Simulation summary

compound; space group; system; method; remark; surface energy [J/m2]
tetragonal Cs2SnCl4Br2(100) slab; I4/mmm, tetragonal; 7.5 Å film; r2SCAN; -; 0.11
Ca2AsH; P4/nmm; (100) surface, 10.9 Å film; r2SCAN; -; 0.66
tetragonal K2NaTiOF5(100) slab; I4mm, tetragonal; 5.9 Å film; HSE06; -; 0.38
tetragonal MgNi2Si2(100) slab; I4/mmm, tetragonal; 11.4 Å film; HSE12s; doubtful: it includes the strain energy of another functional's geometry; 1.35
orthorhombic ScRhSi3(100) slab; Cmmm, orthorhombic; 5.9 Å film; HSE06; doubtful: it includes the strain energy of another functional's geometry; 1.68
tetragonal Ti2WCu(110) slab; P4/mmm, tetragonal; 4.5 Å film; vdW-DF2; doubtful: it includes the strain energy of another functional's geometry; 1.88
Ti2RuNiSb2; I-42d; (110) surface, 8.5 Å film; PBEsol; -; 1.79
Zr4Ru; I4/m; (101) surface, 12.1 Å film; rev-vdW-DF2; doubtful: it includes the strain energy of another functional's geometry; 2.11
orthorhombic Cd3Hg2Te5(100) slab; Imm2, orthorhombic; 6.9 Å film; PBEsol+D3; doubtful: it includes the strain energy of another functional's geometry; 0.41
trigonal CaAu2AgAl2(11-20) slab; P-3m1, trigonal; 4.4 Å film; r2SCAN+SOC; doubtful: it includes the strain energy of another functional's geometry; 1.07
tetragonal YIr4Ge6(100) slab; I-42m, tetragonal; 9.9 Å film; PET-OMat-S (machine-learned potential); -; 1.64
tetragonal Sc2NbZn(110) slab; P4/mmm, tetragonal; 4.3 Å film; r2SCAN+SOC; -; 1.30
In5N2PAs2; R3m; (11-20) surface, 5.9 Å film; r2SCAN; -; 0.58
orthorhombic V3Ru5(100) slab; Pbam, orthorhombic; 7.8 Å film; HSE06; doubtful: it includes the strain energy of another functional's geometry; 3.39
Fe2IrAl3; P4/mmm; (110) surface, 6.2 Å film; PBEsol; -; 2.37
orthorhombic Li2ZrO3(010) slab; Cmmm, orthorhombic; 4.7 Å film; HSE06; -; 0.62
monoclinic GaTaO4(110) slab; C2/m, monoclinic; 7.2 Å film; PBEsol; -; 0.78
Ir3Zn; I4/mmm; (100) surface, 7.6 Å film; HSE06; doubtful: it includes the strain energy of another functional's geometry; 2.71
monoclinic SrCa4S5(100) slab; C2/m, monoclinic; 17.5 Å film; PBEsol; -; 1.29
tetragonal Ba2Zn(110) slab; I4/mmm, tetragonal; 8.6 Å film; PBEsol; -; 0.44
trigonal RuIr2Si2(10-11) slab; P-3m1, trigonal; 11.4 Å film; MACE-MPA-0 (machine-learned potential); -; 2.09
monoclinic Y2V2O7(110) slab; C2/m, monoclinic; 16.0 Å film; r2SCAN+D3(BJ); doubtful: it includes the strain energy of another functional's geometry; 1.15
tetragonal ZrTiNbN3(110) slab; I4mm, tetragonal; 8.8 Å film; r2SCAN; -; 1.35
monoclinic TaPd3(100) slab; P2_1/m, monoclinic; 9.5 Å film; EAM (force field); -; 1.39
CeCuOS; P4/nmm; (100) surface, 5.8 Å film; MACE-MPA-0 (machine-learned potential); -; 0.82
rhombohedral Rb2O(11-20) slab; R-3m, rhombohedral; 6.3 Å film; PBEsol; doubtful: the cells may differ in a second way, such as a distortion that only some of them made, so their differences needn't come from the stated change; 0.21
VPt3; Pm-3m; (311) surface, 5.8 Å film; HSE06; doubtful: it includes the strain energy of another functional's geometry; 2.34
orthorhombic NaCuZrTe3(001) slab; Pnma, orthorhombic; 10.8 Å film; PET-MAD-S 1.6 (machine-learned potential); -; 0.28
monoclinic Ba2PtPd(100) slab; P2_1/m, monoclinic; 5.7 Å film; WC; doubtful: it includes the strain energy of another functional's geometry; 0.62
tetragonal Ti2RuNi2Al5(101) slab; P4/mmm, tetragonal; 11.4 Å film; r2SCAN; -; 2.37
K5H3F2; C2/m; (110) surface, 14.6 Å film; PBEsol+D3; -; 0.59
monoclinic Y3Sc2AlN6(010) slab; C2/m, monoclinic; 14.7 Å film; PET-OMat-S (machine-learned potential); -; 2.07